- Sc$_2$AsSe (P6$_3$/mmc, No. 194): SCAN DOS near E$_F$ (about ±0.2 eV) 0.486 states/eV per atom
- AlB2-type vanadium diboride, [0001] axis strained uniaxially by +3%: r²SCAN DOS near E$_F$ (about ±0.2 eV) 0.420 states/eV per atom, mean Fermi velocity ⟨v$_F$⟩ 4.791 10⁵ m/s, strain energy 9.891 meV per atom, uniaxial stress (tension positive) 13.46 GPa
- ZrNb$_2$W$_3$ (P4/mmm, No. 123), with the lattice vectors of MoNb$_2$W$_3$: HISS DOS near E$_F$ (about ±0.2 eV) 0.788 states/eV per atom
- Ga2SeTe2 (R-3m), on the lattice of Sb2SeTe2: LDA (VWN) DOS near E$_F$ (about ±0.2 eV) 0.618 states/eV per atom
- W$_6$GeSi$_2$ (P$\bar{6}$2m, No. 189), with the lattice vectors of Ti$_6$GeSi$_2$: r²SCAN DOS near E$_F$ (about ±0.2 eV) 0.582 states/eV per atom
- HfMo$_3$N$_4$ (I4/mmm, No. 139), with the lattice vectors of HfTi$_3$N$_4$: BEEF-vdW DOS near E$_F$ (about ±0.2 eV) 0.656 states/eV per atom
- Gd$_2$MnCo$_2$ (Immm, No. 71): HSE06 (remark: doubtful: it relaxed to a cell whose proportions differ from the given one's by over 8%) DOS near E$_F$ (about ±0.2 eV) 0.552 states/eV per atom, spin polarisation in the vicinity of the Fermi level 19.80 %, maximum site-projected spin moment 7.558 Bohr magnetons
- ordered Hf$_{1.5}$Ti$_{0.5}$CGe (P3m1, No. 156): HSE03 (remark: doubtful) DOS near E$_F$ (about ±0.2 eV) 0.291 states/eV per atom
- BaAu2Ga (R-3m): SCAN DOS near E$_F$ (about ±0.2 eV) 0.376 states/eV per atom, mean Fermi velocity ⟨v$_F$⟩ 8.152 10⁵ m/s
- MgYAu$_2$Zn$_2$ (P$\bar{3}$m1, No. 164): HSE12 DOS near E$_F$ (about ±0.2 eV) 0.358 states/eV per atom
- Co$_2$NbSi$_2$ (I4/mmm, No. 139): MS2 DOS near E$_F$ (about ±0.2 eV) 0.430 states/eV per atom
- Ta3Sb2 (R-3m): HSE06 DOS near E$_F$ (about ±0.2 eV) 0.412 states/eV per atom
- ZrHgTe2 (R-3m), on the lattice of ZrHgSe2: AM05 DOS near E$_F$ (about ±0.2 eV) 0.321 states/eV per atom, mean Fermi velocity ⟨v$_F$⟩ 5.681 10⁵ m/s
- ZrMoIr$_6$ (P4/mmm, No. 123): r²SCAN+SOC DOS near E$_F$ (about ±0.2 eV) 0.393 states/eV per atom
- Nb3Ir (Pm-3n), +1% biaxial strain in the (001) plane, other dimensions held: vdW-DF3-opt1 DOS near E$_F$ (about ±0.2 eV) 0.703 states/eV per atom, strain energy 5.237 meV per atom, average in-plane normal stress (+ tensile, − compressive) 5.463 GPa
- Nb2SnSe6 (P-3m1): r²SCAN+rVV10+SOC DOS near E$_F$ (about ±0.2 eV) 0.497 states/eV per atom
- ZrAuCl$_6$ (P$\bar{1}$, No. 2), ε$_{biax}$ = -1% in the (010) plane: optB88-vdW DOS near E$_F$ (about ±0.2 eV) 0.570 states/eV per atom, strain energy 1.010 meV per atom, average in-plane normal stress (+ tensile, − compressive) -0.676 GPa
- Sr2IrGa (R3m): GGA-PBEsol DOS near E$_F$ (about ±0.2 eV) 0.720 states/eV per atom, VRH shear modulus G 9.01 GPa, aggregate Young's modulus Y (VRH) 24.44 GPa, elastic stiffness constant C$_{11}$ 71.52 GPa, elastic stiffness constant C$_{12}$ 46.22 GPa, elastic stiffness constant C$_{13}$ 11.37 GPa
- V$_5$Si (Cmmm, No. 65): r²SCAN DOS near E$_F$ (about ±0.2 eV) 0.839 states/eV per atom, ħω_p (directional average) 3.372 eV, directionally averaged resistivity–mean free path product 13.20 10⁻¹⁶ Ω m²
- LaNiCuGa (R3m, No. 160), [1$\bar{1}$00] axis strained uniaxially by -3%: r²SCAN DOS near E$_F$ (about ±0.2 eV) 0.687 states/eV per atom, mean Fermi velocity ⟨v$_F$⟩ 4.041 10⁵ m/s, strain energy 6.438 meV per atom, uniaxial stress (tension positive) -3.720 GPa
- ZrRuZn (P$\bar{6}$2m, No. 189): GGA-PBEsol DOS near E$_F$ (about ±0.2 eV) 0.684 states/eV per atom, VRH shear modulus G 49.87 GPa, aggregate Young's modulus Y (VRH) 135.7 GPa, elastic stiffness constant C$_{11}$ 240.6 GPa, elastic stiffness constant C$_{12}$ 152.1 GPa, elastic stiffness constant C$_{13}$ 125.8 GPa
- MoNi (Pmma, No. 51), with the lattice vectors of MoIr: MS1 DOS near E$_F$ (about ±0.2 eV) 0.968 states/eV per atom, mean Fermi velocity ⟨v$_F$⟩ 2.969 10⁵ m/s
- Mg$_6$In$_2$N (Fm$\bar{3}$m, No. 225): WC DOS near E$_F$ (about ±0.2 eV) 0.453 states/eV per atom
- AgCu (Pm$\bar{3}$m, No. 221), with the lattice vectors of PdCu: optB88-vdW DOS near E$_F$ (about ±0.2 eV) 0.272 states/eV per atom, mean Fermi velocity ⟨v$_F$⟩ 13.21 10⁵ m/s
- Co2Si (Fm-3m), +1% biaxial strain in the (001) plane: r²SCAN DOS near E$_F$ (about ±0.2 eV) 1.257 states/eV per atom, mean Fermi velocity ⟨v$_F$⟩ 3.013 10⁵ m/s, spin polarisation in the vicinity of the Fermi level -61.42 %, maximum site-projected spin moment 0.559 Bohr magnetons, strain energy 1.754 meV per atom, average in-plane normal stress (+ tensile, − compressive) 2.443 GPa
- Sr$_2$Ir (Fm$\bar{3}$m, No. 225): GGA-PBEsol (remark: doubtful: the average over energy may be far from the value at the Fermi level itself, and can even change the other way) DOS near E$_F$ (about ±0.2 eV) 0.876 states/eV per atom
- Ti$_2$Pb (P6$_3$/mmc, No. 194): vdW-DF3-opt2 (remark: doubtful: the average over energy may be far from the value at the Fermi level itself, and can even change the other way) DOS near E$_F$ (about ±0.2 eV) 0.798 states/eV per atom
- Zr$_2$CrAu (Fm$\bar{3}$m, No. 225), with the lattice vectors of Zr$_2$MoAu: SCAN DOS near E$_F$ (about ±0.2 eV) 0.916 states/eV per atom, mean Fermi velocity ⟨v$_F$⟩ 3.479 10⁵ m/s, spin polarisation in the vicinity of the Fermi level -21.41 %, maximum site-projected spin moment 3.200 Bohr magnetons
- HfTe (P$\bar{6}$m2, No. 187), at 2 GPa: HSE12s DOS near E$_F$ (about ±0.2 eV) 0.088 states/eV per atom
- HfMoSi$_2$C$_4$ (P3m1, No. 156), ε$_{biax}$ = +1% in the (0001) plane: LDA+SOC (remark: doubtful: the average over energy may be far from the value at the Fermi level itself, and can even change the other way) DOS near E$_F$ (about ±0.2 eV) 0.340 states/eV per atom
- FeNi3Al4 (P4/mmm), +2.4% biaxial strain in the (100) plane, other dimensions held: GGA-PBEsol DOS near E$_F$ (about ±0.2 eV) 0.612 states/eV per atom, strain energy 15.72 meV per atom, average in-plane normal stress (+ tensile, − compressive) 8.453 GPa
- FeB (P-6m2), +2.25% biaxial strain in the (11-20) plane, other dimensions held: SCAN DOS near E$_F$ (about ±0.2 eV) 0.424 states/eV per atom, mean Fermi velocity ⟨v$_F$⟩ 3.771 10⁵ m/s, strain energy 18.62 meV per atom, average in-plane normal stress (+ tensile, − compressive) 16.17 GPa